According to PBE0-D3(BJ)/SMD//B3LYP-D4, the reaction of aqueous OH⁻ and N(CH₃)₄⁺ with Si(SiH₃)F₂-H that breaks its Si-H bond (a cluster representing silicon) (3 further explicit waters, etchant at 1 mol/L, its parts already together, associative path) (remark: this method missed its lab check; the change with temperature is unreliable; another path, with a much lower barrier, may be taken instead) has a log10(k_Eyring/s⁻¹) per bond at 80 °C with 1 mol/L pre-associated etchant of 4.6.
According to DFT (PBEsol), vacancy diffusion on the O sublattice along the (100) twin boundary of monoclinic HfO₂ (charge 0) (remark: the same calculation in r2SCAN missed its lab check; not relaxed in its magnetic state) has an E_seg relative to the same defect in bulk HfO₂ (negative = bound) of 0.03 eV.
According to HSE06 on r²SCAN geometries, an O atom (bonded to 2 In, 1 Ga and 1 Zn; 3.46 Å from the defect) at interstitial H (charge -1; as a hydroxyl; nearest metals In at 2.4 Å, In at 2.6 Å, Zn at 2.6 Å, Zn at 2.8 Å and Ga at 2.9 Å) in InGaZnO₄ (amorphous, quench rate = 270 K/ps) (remark: such values missed their lab check; a learned potential made the glass; it may ionize in a larger cell; metals trap two of the electrons, and in HSE06 such forms are almost never as stable as charge +1; includes a lasting rearrangement of the glass; the sign means little, as η is near 1) has a ¹⁷O quadrupolar coupling constant C_Q of -3.14 MHz.
At the DFT (r2SCAN) level, a Ga atom (bonded to 5 O; 2.70 Å from the defect) at interstitial H (charge +1; as a hydroxyl; nearest metals Zn at 2.4 Å, Zn at 2.4 Å, Zn at 2.4 Å, Zn at 2.7 Å and Ga at 2.7 Å) in amorphous Ga-Zn oxide (Ga:Zn = 1:1) (remark: not checked against measurements; a learned potential made the glass; without the cell's charged background, about 0.2 eV higher per unit of positive charge; with the core hole its sign may differ) shows a Ga 1s binding energy shift in the initial-state approximation, relative to the Ga mean in the pristine film of 0.15 eV and an initial-state Ga 1s core-level binding energy shift relative to the same atom in the defect-free structure of 0.06 eV.
At the PW6B95-D3(BJ)//ωB97X-D3(BJ) level, the gas-phase protolysis Hf(CH3O)4 + CH3CH2OH → Hf(CH3CH2O)(CH3O)3 + CH3OH (remark: the same calculation in ωB97M-V missed its lab check on transition metals' reaction enthalpies) shows a reaction enthalpy ΔH_r (298 K) of -0.2 kJ/mol.
According to rev-vdW-DF2, AlH(CH3)2 adsorbed on Al-terminated Ni2Al3(10-11) has a ΔZPE of adsorption of 0.04 eV, a sum of net atomic Bader charges over the adsorbate of -0.32 e, an adsorbate-induced work function change, one adsorbate per 1.21 nm² of 0.39 eV and a top harmonic vibrational frequency of the adsorbed species of 2988 cm⁻¹.
According to r²SCAN on HSE06 geometries, the C–Cl complex (C_Al–Cl_O) in alpha-Al₂O₃ (R-3c, no. 167) (charge +1, spin 1/2, about C1 symmetry, nucleus: O with 1 C at 1.41 Å and 3 Al at 1.90 to 2.17 Å, 1.41 Å from the atom with the most spin) has a nuclear quadrupole coupling constant of ¹⁷O of -7.87 MHz and a net spin within the atom's Voronoi cell of 0.056 electrons.
According to rev-vdW-DF2, NH₂ adsorbed on Al/Ru-terminated RuAl(110) (1.01 nm² cell) (remark: not checked against measurements; lies above a mixture of thinner and denser layers in rev-vdW-DF2) has a mean energy of formation per adsorbate from NH₃(g) and H₂(g) at 12.8 per nm² of -0.16 eV.